r²SCAN ΔSCF on r²SCAN+rVV10 geometries predicts that a surface O atom (bonded to H and 2 Ti; donating an H bond to Br; level with the adsorbate-free surface's top heavy atom) beside reacted HBr (split into Br (on Ti) and H (on O)) on clean (101) face of TiO2 in the anatase structure (areal coverage of 0.86 per square nanometer) (remark: its lab check passed, but had no case like this; other products may be lower) has a core-level O 1s binding energy (from the vacuum level of the adsorbate-free surface, calibrated to one measured line) of 537.16 eV, a core-level O 1s binding-energy shift (relative to the substrate's own line) of 1.58 eV, an initial-state part of the O 1s shift (relative to the substrate's own line) of 0.52 eV and a final-state (screening) part of the O 1s shift (relative to the substrate's own line) of 1.06 eV.